Computed values

Calculations on Rh6SnSb (rhodium tin antimonide) (space group Fm-3m) with TPSS yield a volume of 15 Å³ per atom.

Calculations on SrPtO3 (strontium platinum oxide) (space group P63mc) with r²SCAN yield a lowest optical phonon at the zone centre (negative if imaginary) of -133.9 cm⁻¹.